First-principles data

When orthorhombic ordered W0.5Mo0.5 (100) (Cmmm, orthorhombic) (thickness t = 6.3 Å) is calculated with GGA-PBEsol (remark: doubtful: it includes the strain energy of another functional's geometry), the surface energy is 3.99 J/m².